First-principles data

Calculations on the (100) surface of Ni2GeSi (P21) (4.6 Å film) with DFT-PBEsol yield a specific surface energy of 0.9 J m-2.
Calculations on the (10-10) surface of W2Mo (P-3m1) (3.9 Å film) with DFT-PBE (remark: doubtful: it includes the strain energy of another functional's geometry) yield a specific surface energy of 3.6 J m-2.